Simulation summary

compound, symmetry, theory, result
Rb₂S₅, "P2₁2₁2₁, #19", r²SCAN+rVV10, mean atoms-in-molecules (AIM) charge on Rb 0.82 e; mean atoms-in-molecules (AIM) charge on S -0.33 e
LaPtGa, P-6m2, r²SCAN, mean atoms-in-molecules (AIM) charge on La 1.60 e; mean atoms-in-molecules (AIM) charge on Pt -1.48 e; mean atoms-in-molecules (AIM) charge on Ga -0.12 e
Ca2Pt7ZnP3, I-4m2, r²SCAN, mean atoms-in-molecules (AIM) charge on Ca 1.44 e; mean atoms-in-molecules (AIM) charge on Pt -0.49 e; mean atoms-in-molecules (AIM) charge on Zn 0.79 e; mean atoms-in-molecules (AIM) charge on P -0.09 e
(NH₄)₂NaRh(NO₂)₆, "Fm-3, #202", r²SCAN, mean atoms-in-molecules (AIM) charge on Na 0.91 e; mean atoms-in-molecules (AIM) charge on Rh 1.18 e; mean atoms-in-molecules (AIM) charge on N 0.08 e; mean atoms-in-molecules (AIM) charge on H 0.50 e; mean atoms-in-molecules (AIM) charge on O -0.56 e
LaTaN₃, "C2/m, #12", r²SCAN, mean atoms-in-molecules (AIM) charge on La 1.97 e; mean atoms-in-molecules (AIM) charge on Ta 2.53 e; mean atoms-in-molecules (AIM) charge on N -1.50 e
CrPd6Cu2, C2/m, r²SCAN, mean atoms-in-molecules (AIM) charge on Cr 1.02 e; mean atoms-in-molecules (AIM) charge on Pd -0.23 e; mean atoms-in-molecules (AIM) charge on Cu 0.19 e
CuFeI2Br2, P1, r²SCAN+U+rVV10, mean atoms-in-molecules (AIM) charge on Cu 0.52 e; mean atoms-in-molecules (AIM) charge on Fe 1.24 e; mean atoms-in-molecules (AIM) charge on I -0.36 e; mean atoms-in-molecules (AIM) charge on Br -0.52 e
KLaTi₂O₆, "C2/c, #15", r²SCAN, mean atoms-in-molecules (AIM) charge on K 0.86 e; mean atoms-in-molecules (AIM) charge on La 2.20 e; mean atoms-in-molecules (AIM) charge on Ti 2.23 e; mean atoms-in-molecules (AIM) charge on O -1.25 e
cubic CsPbBr₃, "Pm-3m, #221", r²SCAN+rVV10, mean atoms-in-molecules (AIM) charge on Cs 0.89 e; mean atoms-in-molecules (AIM) charge on Pb 1.18 e; mean atoms-in-molecules (AIM) charge on Br -0.69 e
Y₂RuCuC, "P4/mmm, #123", r²SCAN, mean atoms-in-molecules (AIM) charge on Y 1.70 e; mean atoms-in-molecules (AIM) charge on Ru -0.65 e; mean atoms-in-molecules (AIM) charge on Cu -1.15 e; mean atoms-in-molecules (AIM) charge on C -1.60 e
YRuRhSn, "F-43m, #216", r²SCAN, mean atoms-in-molecules (AIM) charge on Y 1.59 e; mean atoms-in-molecules (AIM) charge on Ru -0.88 e; mean atoms-in-molecules (AIM) charge on Rh -0.97 e; mean atoms-in-molecules (AIM) charge on Sn 0.26 e
HfPd₅P, "P4/mmm, #123", r²SCAN, mean atoms-in-molecules (AIM) charge on Hf 1.87 e; mean atoms-in-molecules (AIM) charge on Pd -0.36 e; mean atoms-in-molecules (AIM) charge on P -0.07 e
PtIr2(NH3)10Cl10, C2/m, r²SCAN+rVV10, mean atoms-in-molecules (AIM) charge on Pt 1.07 e; mean atoms-in-molecules (AIM) charge on Ir 1.22 e; mean atoms-in-molecules (AIM) charge on N -1.10 e; mean atoms-in-molecules (AIM) charge on H 0.43 e; mean atoms-in-molecules (AIM) charge on Cl -0.55 e
CsAcHgTe₃, "Cmcm, #63", r²SCAN+rVV10, mean atoms-in-molecules (AIM) charge on Cs 0.79 e; mean atoms-in-molecules (AIM) charge on Hg 0.03 e; mean atoms-in-molecules (AIM) charge on Ac 1.92 e; mean atoms-in-molecules (AIM) charge on Te -0.91 e
Fe2RhO, P3m1, r²SCAN, mean atoms-in-molecules (AIM) charge on Fe 0.90 e; mean atoms-in-molecules (AIM) charge on Rh -0.58 e; mean atoms-in-molecules (AIM) charge on O -1.22 e
Ti₆CoGe₂, "P-62m, #189", r²SCAN, mean atoms-in-molecules (AIM) charge on Ti 1.02 e; mean atoms-in-molecules (AIM) charge on Co -2.35 e; mean atoms-in-molecules (AIM) charge on Ge -1.88 e